DFT results

α-quartz SiO₂(101̄0) with a vicinal OH density of 7.6 per nm², band of the Si-O stretch of OH bonded to Si (one mode per cell) at the reacting site before the step O-H* + SiMe3(NMe2) → O-SiMe3* + HNMe2, cell area 1.3 nm² / HSE06-D3(BJ) (remark: such values missed their lab check in r2SCAN+rVV10; less sure, as it couples to atoms that were held) / harmonic normal-mode frequency 919 cm-1
β-Si₃N₄(0001) surface terminated with 6.0 NH₂ and 6.0 NH per nm², band of the antisymmetric deformation of CH3 bonded to C (mixed with the scissor of CH2 bonded to two C; 3 modes per cell) at the reacting site after the step N-H* + Si(nPr)(OMe)3 → N-Si(nPr)(OMe)2* + MeOH, cell area 1.5 nm² / DFT (PBEsol) (remark: such values missed their lab check in r2SCAN+rVV10; the product may have lower forms) / intensity-weighted average harmonic wavenumber 1418 cm-1